{"compound": "K2TlAsS3", "space_group": "P213", "method": "GGA-PBEsol", "formation energy [eV/atom]": -0.74}
{"compound": "Cd5Te4Cl2", "space_group": "C2/c", "method": "r2SCAN+rVV10", "formation energy [eV/atom]": -0.75}
{"compound": "NbOBr2F", "space_group": "Imm2", "method": "r2SCAN+D4", "formation energy [eV/atom]": -2.10}
{"compound": "Na2GeSe3", "space_group": "Cmc21", "method": "r2SCAN+rVV10", "formation energy [eV/atom]": -0.84}
{"compound": "BaYCuS3", "space_group": "Cmcm", "method": "HSE06 hybrid DFT", "formation energy [eV/atom]": -1.94}
{"compound": "ordered LiBr0.5Cl0.5O2", "space_group": "Cm", "method": "r2SCAN+rVV10", "formation energy [eV/atom]": -0.76}
{"compound": "HgSb2S4", "space_group": "C2/m", "method": "r2SCAN+D4", "formation energy [eV/atom]": -0.26}
{"compound": "PbMnTeI2", "space_group": "P3m1", "method": "r2SCAN+rVV10", "formation energy [eV/atom]": -0.63}
{"compound": "Li2ZnSiO4", "space_group": "I-42m", "method": "r2SCAN meta-GGA", "formation energy [eV/atom]": -2.48}
{"compound": "SrGaSbO", "space_group": "P63mc", "method": "r2SCAN meta-GGA", "formation energy [eV/atom]": -1.65}
{"compound": "Cs3Sn2H4F7", "space_group": "C2/m", "method": "r2SCAN+rVV10", "formation energy [eV/atom]": -1.98}
{"compound": "Hg2Zn3(CN)4Cl2", "space_group": "Cm", "method": "r2SCAN+rVV10", "formation energy [eV/atom]": -0.03}
{"compound": "NbTc2Ge", "space_group": "Fm-3m", "method": "r2SCAN meta-GGA", "formation energy [eV/atom]": -0.32}
{"compound": "ScRhPdSn", "space_group": "F-43m", "method": "r2SCAN meta-GGA", "formation energy [eV/atom]": -0.87}
{"compound": "LiLaO2", "space_group": "P4/nmm", "method": "r2SCAN+rVV10", "formation energy [eV/atom]": -2.85}
{"compound": "In3Al3Si5O16", "space_group": "P21", "method": "r2SCAN meta-GGA", "formation energy [eV/atom]": -2.73}
{"compound": "Ti3B4", "space_group": "Immm", "method": "r2SCAN meta-GGA", "formation energy [eV/atom]": -0.99}
{"compound": "CuInMoO5", "space_group": "C2", "method": "r2SCAN meta-GGA", "formation energy [eV/atom]": -1.56}
{"compound": "ScBC", "space_group": "P63/mmc", "method": "r2SCAN+rVV10", "formation energy [eV/atom]": -0.69}
{"compound": "Hf6TcH", "space_group": "I-4m2", "method": "r2SCAN meta-GGA", "formation energy [eV/atom]": -0.18}
{"compound": "YNiIn", "space_group": "P-62m", "method": "r2SCAN meta-GGA", "formation energy [eV/atom]": -0.55}
{"compound": "Pd3P2S8", "space_group": "P-3m1", "method": "r2SCAN+rVV10", "formation energy [eV/atom]": -0.38}
{"compound": "TcIr2", "space_group": "I4/mmm", "method": "r2SCAN meta-GGA", "formation energy [eV/atom]": -0.18}
{"compound": "MgNiH2", "space_group": "P4/mmm", "method": "r2SCAN meta-GGA", "formation energy [eV/atom]": -0.20}